At the r2SCAN+rVV10 level, triclinic Sc$_2$LiI$_6$ [No. 2] shows a total magnetic moment per atom of 0.00 μB/atom.
According to r2SCAN+rVV10, rhombohedral YbSiTe$_3$ [No. 148] has a total magnetic moment per atom of 0.00 μB/atom.
According to r2SCAN+rVV10, Ba3CuAu [C2/m] has a total magnetic moment per atom of 0.04 μB/atom.
According to r²SCAN, Sr2YCu2NbO8 [P4/mmm] has a total magnetic moment per atom of 0.00 μB/atom.